Simulation summary

| Crystal | Space group | Case | Method | Average electron effective mass [m_0] |
|---|---|---|---|---|
| MgCd3S2Se2 | Cm | biaxial ε_∥ = -2%, (001) plane | PBEsol | 0.12 |